Computed values

Formula; Symmetry; System; Method; Remark; Result; expt.
intermetallic V2WFe(110) surface; Fm-3m; 6.2 Å thick film; LDA; doubtful; "DOS within ~0.2 eV of E_F 1.147 states/eV per atom; spin polarization near E_F -8.81 %; maximum site-projected spin moment 1.627 μ_B"; -
Ca2ZnNBi; P4/mmm; -; PBEsol; -; "C33 123.3 GPa; C44 58.34 GPa; Voigt-Reuss-Hill Poisson ratio ν_VRH 0.226; longitudinal sound speed in the polycrystalline material 4.553 km/s; transverse acoustic velocity v_T in polycrystalline form 2.709 km/s; θ_D^el 328.3 K"; -
GaAl3Sb2As2; Amm2; -; PBEsol; -; incompressibility 61 GPa; -
intermetallic LaYZnAl; F-43m; Hf_La, 1 out of 8; r2SCAN; -; "cell length a 7.334 Å; average distance from the dopant site to its 8 nearest neighbors 2.943 Å; volumetric strain based on volume per atom -2.614 %"; -
intermetallic Rh2CoAl4; P4/mmm; -; AM05; -; DOS within ~0.4 eV of E_F 0.469 states/eV per atom; -
intermetallic ZrNi2Ga; -; slab model of the (110) surface, around 8 Å in thickness; HSE03; -; DOS within ~0.2 eV of E_F 0.421 states/eV per atom; -
Mg2Zn3S4Se; Imm2; neutral V_Zn (site 1 of 3), 30-atom supercell; r2SCAN; -; "net μ_spin per cell 2 μ_B; maximum site-projected spin moment 0.313 μ_B"; -
Cr23C6; Fm-3m; -; HSE06; doubtful: it includes the strain energy of another functional's geometry; formation energy 0.78 eV atom⁻¹; formation enthalpy = -87.2 kcal/mol (298 K)